First-principles data

compound, space group, system, method, result
orthorhombic Mg2TiO3, #71, -, r2SCAN+U, V/N 9.9 A^3/atom
orthorhombic Li2BeC3, #51, (100) surface, r²SCAN, workfunction 2.50 eV